DFT results

perovskite LaRhO3(110)/orthorhombic Si2N2O(100) heterojunction by r2SCAN+rVV10 with HSE06 band edges → valence offset (film less substrate) 0.869 eV, conduction offset (film less substrate) -3.64 eV
Cm ScAl3N4(010) [wurtzite (11-20)] on F-43m AlP(110) by r2SCAN+rVV10 with HSE06 band edges → valence offset (film less substrate) -1.61 eV, conduction offset (film less substrate) 1.16 eV